Simulation summary

## Zr2CO in #166, at 6 GPa
GGA-PBEsol results
ρ_ph(300 K) in the ab plane: 10.96 μΩ cm
phonon-limited electrical resistivity ρ_c at 300 K: 27.71 μΩ cm
electron-phonon coupling strength λ: 0.446
mean free path of electrons at 300 K: 8.323 nm

## TaPtCoAl in P4mm
r2SCAN meta-GGA results
ρ_ph(300 K) in the ab plane: 16.28 μΩ cm
phonon-limited electrical resistivity ρ_c at 300 K: 12.37 μΩ cm
electron-phonon coupling strength λ: 0.216
mean free path of electrons at 300 K: 12.18 nm

## PdNiSi in #129, on the lattice of PdNiGe
GGA-PBEsol results
ρ_ph(300 K) in the ab plane: 12.61 μΩ cm
phonon-limited electrical resistivity ρ_c at 300 K: 13.19 μΩ cm
electron-phonon coupling strength λ: 0.137
mean free path of electrons at 300 K: 23.65 nm

## TiNbAlC in #164
GGA-PBEsol results
ρ_ph(300 K) in the ab plane: 13.94 μΩ cm
phonon-limited electrical resistivity ρ_c at 300 K: 131.5 μΩ cm
electron-phonon coupling strength λ: 0.185
mean free path of electrons at 300 K: 12.58 nm
experiment: TiNbAlC (P63/mmc): resistivity 78 μΩ cm (300 K)